Computed values

When LuIn$_{4}$GaN$_{6}$ (C2/m) is calculated with hybrid DFT (HSE06), the V/N is 12.2 Å³ per atom.
When Li2HgI4 (P-42m) is calculated with DFT (PBEsol), the CBM effective mass is 0.24 mₑ.
When MgHg2Cd2S5 (Imm2) is calculated with PET-OMAD-S (machine-learned potential), the lowest ω$_{opt}$(Γ) (< 0 if imaginary) is 21.68 cm-1.
We ran DFT (r2SCAN) on NbZn2Ga (P4/mmm) and found that its heat of formation is -0.31 eV per atom.